Computed values

LAK on r2SCAN geometries predicts that the nearest metal to an H on metal at an O vacancy holding two H (charge 0) in amorphous indium gallium zinc oxide with an atomic ratio of In:Ga:Zn = 1:1:2 (remark: such values missed their lab check; a learned potential made the glass; some sites include a lasting rearrangement of the glass) has an average magnitude of C_Q(⁶⁷Zn) over 7 such Zn sites of 19.9 MHz, a ⁶⁷Zn NMR quadrupolar coupling magnitude abs(C_Q), lowest of 7 Zn sites of 13.1 MHz, a maximum absolute nuclear quadrupole coupling constant C_Q of zinc-67 among 7 sites where that atom is zinc of 34.0 MHz and a 1σ variation over 7 Zn sites in the unsigned ⁶⁷Zn NMR quadrupolar coupling C_Q of 7.5 MHz.
LAK on r2SCAN geometries predicts that the nearest metal to an H on metal at an O vacancy holding two H (charge 0) in amorphous indium gallium zinc oxide with an atomic ratio of In:Ga:Zn = 3:1:1 (remark: such values missed their lab check; a learned potential made the glass; some sites aren't minima in HSE06; some sites include a lasting rearrangement of the glass) has an average magnitude of C_Q(⁶⁷Zn) over 7 such Zn sites of 16.2 MHz, a ⁶⁷Zn NMR quadrupolar coupling magnitude abs(C_Q), lowest of 7 Zn sites of 9.7 MHz, a maximum absolute nuclear quadrupole coupling constant C_Q of zinc-67 among 7 sites where that atom is zinc of 21.6 MHz and a 1σ variation over 7 Zn sites in the unsigned ⁶⁷Zn NMR quadrupolar coupling C_Q of 4.8 MHz.